{"formula": "CrRh₂Pd", "sg": "R-3m, No. 166", "xc": "r²SCAN", "partial DOS of Cr 3d states at EF per eV and Cr atom": 0.55, "partial DOS of Rh 4d states at EF per eV and Rh atom": 0.86, "partial DOS of Pd 4d states at EF per eV and Pd atom": 0.92}
{"formula": "MnNbRhSe4", "sg": "Cm", "xc": "r²SCAN", "partial DOS of Mn 3d states at EF per eV and Mn atom": 0.13, "partial DOS of Rh 4d states at EF per eV and Rh atom": 0.39, "partial DOS of Nb 4d states at EF per eV and Nb atom": 0.68, "partial DOS of Se 4p states at EF per eV and Se atom": 0.13}
{"formula": "LaN2", "sg": "C2/c", "xc": "r²SCAN", "partial DOS of La 5d states at EF per eV and La atom": 0.14, "partial DOS of La 4f states at EF per eV and La atom": 0.20, "partial DOS of N 2p states at EF per eV and N atom": 0.55}
{"formula": "Hf₃Ti₃Al₂", "sg": "Pmmm, No. 47", "xc": "r²SCAN", "partial DOS of Hf 5d states at EF per eV and Hf atom": 0.83, "partial DOS of Ti 3d states at EF per eV and Ti atom": 1.09, "partial DOS of Al 3p states at EF per eV and Al atom": 0.21}
{"formula": "SrBi₅O₉", "sg": "P1, No. 1", "xc": "r2SCAN+rVV10", "partial DOS of Sr 4d states at EF per eV and Sr atom": 0.007, "partial DOS of Bi 6s states at EF per eV and Bi atom": 0.034, "partial DOS of Bi 6p states at EF per eV and Bi atom": 0.014, "partial DOS of O 2p states at EF per eV and O atom": 0.046}
{"formula": "Y2Mg2Cu", "sg": "Ibam", "xc": "r²SCAN", "partial DOS of Y 4d states at EF per eV and Y atom": 1.26, "partial DOS of Cu 3d states at EF per eV and Cu atom": 0.059}
{"formula": "Sc₅CS₄", "sg": "I4/mmm, No. 139", "xc": "r²SCAN", "partial DOS of Sc 3d states at EF per eV and Sc atom": 0.63, "partial DOS of C 2p states at EF per eV and C atom": 0.071, "partial DOS of S 3p states at EF per eV and S atom": 0.055}
{"formula": "V₃MnGa", "sg": "C2/m, No. 12", "xc": "r²SCAN", "partial DOS of V 3d states at EF per eV and V atom": 0.48, "partial DOS of Mn 3d states at EF per eV and Mn atom": 0.24, "partial DOS of Ga 4s states at EF per eV and Ga atom": 0.009, "partial DOS of Ga 4p states at EF per eV and Ga atom": 0.096}
{"formula": "SrAlAs", "sg": "Pnma, No. 62", "xc": "r2SCAN+rVV10", "partial DOS of Sr 4d states at EF per eV and Sr atom": 0.054, "partial DOS of Al 3p states at EF per eV and Al atom": 0.095, "partial DOS of As 4s states at EF per eV and As atom": 0.007, "partial DOS of As 4p states at EF per eV and As atom": 0.035}
{"formula": "BaIrZn₃", "sg": "Pm-3m, No. 221", "xc": "r²SCAN", "partial DOS of Ba 5d states at EF per eV and Ba atom": 0.83, "partial DOS of Ir 5d states at EF per eV and Ir atom": 0.28, "partial DOS of Zn 3d states at EF per eV and Zn atom": 0.012}
{"formula": "PtGaSi", "sg": "F-43m, No. 216", "xc": "r²SCAN", "partial DOS of Pt 5d states at EF per eV and Pt atom": 0.16, "partial DOS of Ga 4s states at EF per eV and Ga atom": 0.056, "partial DOS of Ga 4p states at EF per eV and Ga atom": 0.27, "partial DOS of Si 3p states at EF per eV and Si atom": 0.38}
{"formula": "LuGa2", "sg": "Imma", "xc": "r²SCAN", "partial DOS of Lu 5d states at EF per eV and Lu atom": 0.77, "partial DOS of Lu 4f states at EF per eV and Lu atom": 0.002, "partial DOS of Ga 4s states at EF per eV and Ga atom": 0.025, "partial DOS of Ga 4p states at EF per eV and Ga atom": 0.20}
{"formula": "HfTi₅Ru₄", "sg": "P4/mmm, No. 123", "xc": "r²SCAN", "partial DOS of Hf 5d states at EF per eV and Hf atom": 0.72, "partial DOS of Ti 3d states at EF per eV and Ti atom": 0.50, "partial DOS of Ru 4d states at EF per eV and Ru atom": 0.13}
{"formula": "ZrAgAl", "sg": "Pnma, No. 62", "xc": "r²SCAN", "partial DOS of Zr 4d states at EF per eV and Zr atom": 0.69, "partial DOS of Ag 4d states at EF per eV and Ag atom": 0.063, "partial DOS of Al 3p states at EF per eV and Al atom": 0.20}
{"formula": "Co₅IrGa₆", "sg": "Cmmm, No. 65", "xc": "r²SCAN", "partial DOS of Co 3d states at EF per eV and Co atom": 0.41, "partial DOS of Ir 5d states at EF per eV and Ir atom": 0.24, "partial DOS of Ga 4s states at EF per eV and Ga atom": 0.011, "partial DOS of Ga 4p states at EF per eV and Ga atom": 0.11}
{"formula": "Cu₃Au₅", "sg": "P4/mmm, No. 123", "xc": "r²SCAN", "partial DOS of Cu 3d states at EF per eV and Cu atom": 0.098, "partial DOS of Au 5d states at EF per eV and Au atom": 0.093}
{"formula": "PdAu₂Bi₂Sb₂", "sg": "C2/m, No. 12", "xc": "r2SCAN+rVV10", "partial DOS of Pd 4d states at EF per eV and Pd atom": 0.21, "partial DOS of Au 5d states at EF per eV and Au atom": 0.092, "partial DOS of Bi 6s states at EF per eV and Bi atom": 0.030, "partial DOS of Bi 6p states at EF per eV and Bi atom": 0.46, "partial DOS of Sb 5s states at EF per eV and Sb atom": 0.046, "partial DOS of Sb 5p states at EF per eV and Sb atom": 0.48}
{"formula": "Sc₄HfAu₅", "sg": "P4/mmm, No. 123", "xc": "r²SCAN", "partial DOS of Sc 3d states at EF per eV and Sc atom": 0.78, "partial DOS of Hf 5d states at EF per eV and Hf atom": 1.20, "partial DOS of Au 5d states at EF per eV and Au atom": 0.10}
{"formula": "La₈Ge₃SbTe₄", "sg": "R-3m, No. 166", "xc": "r2SCAN+rVV10", "partial DOS of La 5d states at EF per eV and La atom": 0.29, "partial DOS of La 4f states at EF per eV and La atom": 0.033, "partial DOS of Ge 4s states at EF per eV and Ge atom": 0.001, "partial DOS of Ge 4p states at EF per eV and Ge atom": 0.089, "partial DOS of Sb 5s states at EF per eV and Sb atom": 0.001, "partial DOS of Sb 5p states at EF per eV and Sb atom": 0.045}
{"formula": "Y₃PdPtAgIn₃", "sg": "P-6, No. 174", "xc": "r²SCAN", "partial DOS of Y 4d states at EF per eV and Y atom": 0.68, "partial DOS of Pd 4d states at EF per eV and Pd atom": 0.11, "partial DOS of Pt 5d states at EF per eV and Pt atom": 0.17, "partial DOS of Ag 4d states at EF per eV and Ag atom": 0.042, "partial DOS of In 5s states at EF per eV and In atom": 0.030, "partial DOS of In 5p states at EF per eV and In atom": 0.44}
{"formula": "ScHfZr2O", "sg": "P4/mmm", "xc": "r²SCAN", "partial DOS of Sc 3d states at EF per eV and Sc atom": 0.63, "partial DOS of Hf 5d states at EF per eV and Hf atom": 1.61, "partial DOS of Zr 4d states at EF per eV and Zr atom": 0.86, "partial DOS of O 2p states at EF per eV and O atom": 0.029}
{"formula": "YCo₂GeP", "sg": "I4mm, No. 107", "xc": "r²SCAN", "partial DOS of Y 4d states at EF per eV and Y atom": 0.41, "partial DOS of Co 3d states at EF per eV and Co atom": 0.58, "partial DOS of Ge 4s states at EF per eV and Ge atom": 0.028, "partial DOS of Ge 4p states at EF per eV and Ge atom": 0.20, "partial DOS of P 3p states at EF per eV and P atom": 0.14}
{"formula": "Sc2Cr3Si4", "sg": "P21/c", "xc": "r²SCAN", "partial DOS of Sc 3d states at EF per eV and Sc atom": 0.20, "partial DOS of Cr 3d states at EF per eV and Cr atom": 0.36, "partial DOS of Si 3p states at EF per eV and Si atom": 0.046}
{"formula": "La₂Pd₄AlSn", "sg": "P-3m1, No. 164", "xc": "r²SCAN", "partial DOS of La 5d states at EF per eV and La atom": 0.69, "partial DOS of La 4f states at EF per eV and La atom": 0.083, "partial DOS of Pd 4d states at EF per eV and Pd atom": 0.23, "partial DOS of Al 3p states at EF per eV and Al atom": 0.73, "partial DOS of Sn 5s states at EF per eV and Sn atom": 0.030, "partial DOS of Sn 5p states at EF per eV and Sn atom": 0.85}